{"compound": "Zn₂Cd₂PSe₂I", "space_group": "No. 7", "method": "r²SCAN+rVV10", "net moment [μB/atom]": 0.00}
{"compound": "PtK₂C₂", "space_group": "No. 164", "method": "DFT (r2SCAN)", "calculated band gap [eV]": 1.09}
{"compound": "TaMgYCaO₆", "space_group": "No. 7", "method": "PBE0", "band gap by PBE0 [eV]": 6.80}
{"compound": "Pb₂₁IrV₆O₅₆P₇", "space_group": "No. 146", "method": "r²SCAN+rVV10", "density [g/cm³]": 7.64, "energy above competing phases [meV/atom]": 44, "cohesive energy [eV/atom]": 5.13}
{"compound": "HgCuTi₂", "space_group": "No. 129", "method": "DFT (r2SCAN)", "shear modulus [GPa]": 48, "Young's modulus [GPa]": 127}
{"compound": "ZnO2", "space_group": "Pnnm", "system": "(101) surface", "method": "DFT (r2SCAN)", "surface energy [J/m2]": 0.74}
{"compound": "Na7AgTe4", "space_group": "P42/nmc", "method": "hybrid DFT (HSE06)", "calculated band gap [eV]": 2.52}
{"compound": "Zn₂Co₂₁Mn₁₅", "space_group": "No. 2", "method": "DFT (r2SCAN)", "bulk modulus [GPa]": 152}